At the r²SCAN level, the (130) surface of Y15FeO16(O2)8 (space group Cm) shows a γ_surf of 1.07 J/m².

According to HSE06, as a correction to r2SCAN, the (110) facet of KCuO2 (potassium copper oxide) (space group Cmcm) has an EA (HSE06) of 2.04 eV and an IP (HSE06, most stable facet) of 5.01 eV.

At the r²SCAN level, Cd2Sn3O8 (cadmium tin oxide) (space group C2/m) shows a bulk modulus K of 117 GPa.

At the r²SCAN level, a Cu interstitial in orthorhombic PbZrO3 (remark: may include the filling of a band) shows an interstitial copper binding energy of -3.30 eV.